DFT results

H_i in low-density a-InGaZnO4 (ρ = 4.75 g/cm³), EF at CBM, ½H2 as reference state, 168-atom structure no. 1 / HSE06 (remark: a learned potential made the glass; not checked against measurements) / formation energy of the energetically most favourable site, charge +1 -0.69 eV / formation energy at the most stable site in charge state -1 (hydride only at charge -1) 0.19 eV